LDA run on SnHfSiO6 (P2, no. 3), +3% uniaxial strain along [010], other dimensions held finished: conduction-band effective mass = 0.80 mₑ
GLLB-SC run on Tl3NSe3 (R3m) finished: conduction-band effective mass = 0.35 mₑ
r2SCAN run on Al2PAs (R3m) finished: conduction-band effective mass = 0.32 mₑ
PBE run on Cd4PTe2Br (Pmm2), +2.4% uniaxial strain along [100] finished: conduction-band effective mass = 0.07 mₑ
RPBE run on In3GaO6 (R3, no. 146) finished: conduction-band effective mass = 0.15 mₑ
r2SCAN run on SrAl2ZrO6 (I-42m) finished: conduction-band effective mass = 1.22 mₑ
optB88-vdW run on Li2GeS3 (Cc) (remark: doubtful) finished: conduction-band effective mass = 0.58 mₑ
PBE run on PbSi3C4 (Cm, no. 8), on the lattice of SnSi3C4 finished: conduction-band effective mass = 0.50 mₑ